transition-state theory on r2SCAN+rVV10 run on clean (110) surface of tungsten, reaction MoCl5 → MoCl4* + Cl* at a full inhibitor layer of p-toluidine (bound by toluidine → C7H8N* + ½ H2; 2.0 per nm²), supercell area 1.48 nm², p_gas = 10 Pa (remark: not checked against measurements; each molecule is taken to wait as the bound ion; the adsorbed precursor is ionized, so this holds only at about one per cell; the inhibitors move aside, over an unknown barrier; the product can fall back, so it assumes a further step that takes 1 s; with estimated vibrations) finished: lg(r_net / s⁻¹) per site, competing pathways excluded, T = 250 °C = -18.6, lg(r_net / s⁻¹) per site, competing pathways excluded, T = 400 °C = -14.6, lg(r_net / s⁻¹) per site, competing pathways excluded, T = 550 °C = -12.1
transition-state theory on ωB97M-V//r2SCAN+rVV10 run on amorphous HfO₂ surface with an OH density of 6.7 nm⁻², reaction Hf(NEtMe)4 → HfC12H32N4(H)* (in which the surface's O-H bond parts, with what it took from the surface in brackets; Hf(NEtMe)4 = tetrakis(ethylmethylamido)hafnium) at a full inhibitor layer of butylphosphonic acid (bound by BuPO3H2 + OH* → PC4H10O3* + H2O; 3.3 per nm²), supercell area 1.19 nm², p_gas = 10 Pa (remark: not checked against measurements; an unconfirmed saddle; one patch of a glass that a learned potential made; the product can fall back, so it assumes a further step that takes 1 s; with estimated vibrations) finished: lg(r_net / s⁻¹) per site, competing pathways excluded, T = 150 °C = -19.0, lg(r_net / s⁻¹) per site, competing pathways excluded, T = 250 °C = -19.2, lg(r_net / s⁻¹) per site, competing pathways excluded, T = 350 °C = -19.4
transition-state theory on rev-vdW-DF2//r2SCAN+rVV10 run on amorphous SiO₂ surface with an OH density of 4.1 nm⁻², reaction [C6H4N3]* + Ru(EtCp)2 → EtCp* + [C6H4N3]Ru(EtCp) (Ru(EtCp)2 = bis(ethylcyclopentadienyl)ruthenium) at a full inhibitor layer of benzotriazole (bound by benzotriazole + OH* → C6H4N3* + H2O; 2.1 per nm²), less one molecule per cell,, supercell area 1.45 nm², p_gas = 10 Pa (remark: not checked against measurements; from a constrained structure, not a true saddle; one patch of a glass that a learned potential made; the reference layer relaxed to a lower form; the separated products may be too high; the slab has a lower form; with estimated vibrations) finished: lg(r_net / s⁻¹) per site, competing pathways excluded, T = 150 °C = -28.1, lg(r_net / s⁻¹) per site, competing pathways excluded, T = 250 °C = -22.1, lg(r_net / s⁻¹) per site, competing pathways excluded, T = 350 °C = -18.0
transition-state theory on rev-vdW-DF2//r2SCAN+rVV10 run on clean (0001) surface of ruthenium, reaction [C5H6O2]H* + Ta(NMe2)5 → [C5H6O2]Ta(NMe2)4* + HNMe2 (Ta(NMe2)5 = pentakis(dimethylamido)tantalum) at a full inhibitor layer of acetylacetone (enol) (bound by Hacac → C5H7O2* + ½ H2; 2.5 per nm²), supercell area 1.57 nm², p_gas = 10 Pa (remark: not checked against measurements; from a constrained structure, not a true saddle; with estimated vibrations) finished: lg(r_net / s⁻¹) per site, competing pathways excluded, T = 150 °C = -6.4, lg(r_net / s⁻¹) per site, competing pathways excluded, T = 250 °C = -6.5, lg(r_net / s⁻¹) per site, competing pathways excluded, T = 350 °C = -6.5
transition-state theory on HSE06-D3(BJ)//r2SCAN+rVV10 run on amorphous Si3N4 with 4.3 NH2 and 4.3 NH per nm², reaction Ru(chd)(CO)3 → Ru(chd)(CO)2* + CO (Ru(chd)(CO)3 = tricarbonyl(1,3-cyclohexadiene)ruthenium) at a full inhibitor layer of acetylacetone (enol) (bound by Hacac + NH2* → C5H7O2* + NH3; 3.4 per nm²), less one molecule per cell,, 1.16 nm² cell, gas at 10 Pa (remark: not checked against measurements; a lower path may exist; from a constrained structure, not a true saddle; its edge-sharing tetrahedra may be unusually reactive; one patch of a glass that a learned potential made; the slab has a lower form; with estimated vibrations) finished: lg(r_net / s⁻¹) per site, competing pathways excluded, T = 150 °C = -22.5, lg(r_net / s⁻¹) per site, competing pathways excluded, T = 250 °C = -18.4, lg(r_net / s⁻¹) per site, competing pathways excluded, T = 350 °C = -15.5
transition-state theory on rev-vdW-DF2//r2SCAN+rVV10 run on bare Cu(111), reaction AlMe3 → C3H8Al* + H* (by C-H scission; AlMe3 = trimethylaluminium) at a full inhibitor layer of acetic acid (bound by AcOH → C2H3O2* + ½ H2; 6.7 per nm²), less one molecule per cell,, 1.48 nm² cell, gas at 10 Pa (remark: not checked against measurements; assumes that the H is carried off; the inhibitors move aside, over an unknown barrier; with estimated vibrations) finished: lg(r_net / s⁻¹) per site, competing pathways excluded, T = 150 °C = -8.1, lg(r_net / s⁻¹) per site, competing pathways excluded, T = 250 °C = -6.6, lg(r_net / s⁻¹) per site, competing pathways excluded, T = 350 °C = -5.6
transition-state theory on HSE06-D3(BJ)//r2SCAN+rVV10 run on amorphous Al₂O₃ surface with an OH density of 7.2 nm⁻², reaction [C6H6N]* + W(CO)6 → [C6H6N]W(CO)5* + CO at a full inhibitor layer of aniline (bound by aniline + OH* → C6H6N* + H2O; 4.5 per nm²), less one molecule per cell,, supercell area 1.11 nm², p_gas = 10 Pa (remark: not checked against measurements; one patch of a glass that a learned potential made; the slab has a lower form; with estimated vibrations) finished: lg(r_net / s⁻¹) per site, competing pathways excluded, T = 150 °C = -18.0, lg(r_net / s⁻¹) per site, competing pathways excluded, T = 250 °C = -14.7, lg(r_net / s⁻¹) per site, competing pathways excluded, T = 350 °C = -12.4
transition-state theory on rev-vdW-DF2//r2SCAN+rVV10 run on clean (111) surface of platinum, reaction MoCl5 → MoCl4* + Cl* at a full inhibitor layer of ethanol (bound by EtOH → C2H5O* + ½ H2; 4.2 per nm²), less one molecule per cell,, supercell area 1.67 nm², p_gas = 10 Pa (remark: not checked against measurements; from a constrained structure, not a true saddle; the inhibitors move aside, over an unknown barrier; the product can fall back, so it assumes a further step that takes 1 s; with estimated vibrations) finished: lg(r_net / s⁻¹) per site, competing pathways excluded, T = 250 °C = -3.5, lg(r_net / s⁻¹) per site, competing pathways excluded, T = 400 °C = -5.8, lg(r_net / s⁻¹) per site, competing pathways excluded, T = 550 °C = -7.2
transition-state theory on ωB97M-V//r2SCAN+rVV10 run on a-Si₂N₂O (NH₂: 1.7 nm⁻², OH: 3.4 nm⁻², NH: 3.4 nm⁻²), reaction O-H* + Ru(EtCp)2 → O-Ru(EtCp)* + EtCpH (Ru(EtCp)2 = bis(ethylcyclopentadienyl)ruthenium), supercell area 1.18 nm², p_gas = 10 Pa (remark: r2SCAN+rVV10 missed its lab check on sticking probabilities; its edge-sharing tetrahedra may be unusually reactive; one patch of a glass that a learned potential made; the slab has a lower form) finished: lg(r_net / s⁻¹) per site, competing pathways excluded, T = 150 °C = -21.1, lg(r_net / s⁻¹) per site, competing pathways excluded, T = 250 °C = -16.2, lg(r_net / s⁻¹) per site, competing pathways excluded, T = 350 °C = -13.4, lg(r_net / s⁻¹) per site, competing pathways excluded, T = 450 °C = -11.6
transition-state theory on optB88-vdW//r2SCAN+rVV10 run on pristine (100) surface of TiN, reaction [C4H9S]* + RuO4 → [C4H9S]ORuO3* at a full inhibitor layer of butanethiol (bound by BuSH → C4H9S* + ½ H2; 5.6 per nm²), supercell area 1.78 nm², p_gas = 10 Pa (remark: not checked against measurements; from a constrained structure, not a true saddle; other bonds change too; the reference layer relaxed to a lower form; the top may be a constrained point on the way into the layer; with estimated vibrations) finished: lg(r_net / s⁻¹) per site, competing pathways excluded, T = 150 °C = -7.8, lg(r_net / s⁻¹) per site, competing pathways excluded, T = 250 °C = -6.2, lg(r_net / s⁻¹) per site, competing pathways excluded, T = 350 °C = -5.1
transition-state theory on r2SCAN+rVV10 run on clean (0001) surface of cobalt, reaction Ru(EtCp)2 → Ru(EtCp)* + EtCp* (Ru(EtCp)2 = bis(ethylcyclopentadienyl)ruthenium) at a full inhibitor layer of acetic acid (bound by AcOH → C2H3O2* + ½ H2; 6.8 per nm²), supercell area 1.47 nm², p_gas = 10 Pa (remark: not checked against measurements; a structure isn't fully relaxed; a surface atom is drawn up, over an unknown barrier; from a constrained structure, not a true saddle; the final products' energy is unknown; with estimated vibrations) finished: lg(r_net / s⁻¹) per site, competing pathways excluded, T = 150 °C = -58.6, lg(r_net / s⁻¹) per site, competing pathways excluded, T = 250 °C = -47.7, lg(r_net / s⁻¹) per site, competing pathways excluded, T = 350 °C = -40.2
transition-state theory on HSE06-D3(BJ)//r2SCAN+rVV10 run on hydroxylated monoclinic ZrO2(-111), with 4.5 bridging OH per nm², reaction MoCl5 → MoCl4* + Cl* at a full inhibitor layer of butanethiol (bound by BuSH + OH* → C4H9S* + H2O; 3.0 per nm²), less one molecule per cell,, 1.33 nm² cell, gas at 10 Pa (remark: not checked against measurements; from a constrained structure, not a true saddle; the product can fall back, so it assumes a further step that takes 1 s; the true top may be higher; with estimated vibrations) finished: lg(r_net / s⁻¹) per site, competing pathways excluded, T = 250 °C = -0.2, lg(r_net / s⁻¹) per site, competing pathways excluded, T = 400 °C = -0.2, lg(r_net / s⁻¹) per site, competing pathways excluded, T = 550 °C = -0.2